Computed values

We ran r2SCAN+rVV10 on the band of the bend of OH bonded to Si (mixed with the umbrella of CH3 bonded to Si; the highest in wavenumber of 3 such; one mode per cell) at the reacting site after the step O-H* + SiMe2(NMe2)2 → O-SiMe2(NMe2)* + HNMe2 on hydroxylated (101) face of α-cristobalite SiO2 with 4.9 OH nm⁻² present as single silanols (cell area 1.6 nm²) (remark: not checked against measurements; the product may have lower forms) and found that its I_IR per cell (E ⊥ surface) is 53 km/mol.
When gaseous ZrMeF⁻ (doublet, anion of: fluoro(methyl)zirconium) is calculated with ωB97X-D3(BJ), the zero-point vibrational energy (ZPVE) is 0.921 eV, the harmonic frequency of the softest vibrational mode is 89 cm⁻¹ and the highest harmonic vibrational frequency is 3098 cm⁻¹.
We ran r2SCAN ΔSCF on r2SCAN+rVV10 geometries on a surface Cu atom (bonded to 9 Cu, and to F of the adsorbate; level with the adsorbate-free surface's top heavy atom; one of 3 alike) beside reacted ClF (split into F (on Cu) and Cl (on Cu)) on adsorbate-free Cu(111) (surface coverage 1.14 nm⁻²) (remark: its lab check passed, but had no case like this; other products may be lower) and found that its Cu 2p3/2 XPS peak position on a Fermi-referenced binding-energy scale calibrated with one measured line is 932.36 eV, its ΔE_B(Cu 2p3/2) relative to the substrate line is -0.44 eV, its Cu 2p3/2 CLS in the initial-state approximation, relative to the substrate peak is -0.53 eV and its relaxation contribution to the Cu 2p3/2 chemical shift with respect to the substrate peak is 0.09 eV.
We ran r2SCAN+rVV10//rev-vdW-DF2 on an adlayer of NbCp on Si-terminated NbSi2(10-12) (surface cell area 1.53 nm²) (remark: not checked against measurements; the surface itself rearranges; may be too high, as it was run without spin) and found that its mean energy of formation per adsorbate from Nb(s), CH4(g) and H2(g) at 2.0 per nm² is 3.92 eV, its mean energy of formation per adsorbate from Nb(s), CH4(g) and H2(g) at 2.6 per nm² is 4.04 eV and its mean energy of formation per adsorbate from Nb(s), CH4(g) and H2(g) at 4.6 per nm² is 5.17 eV.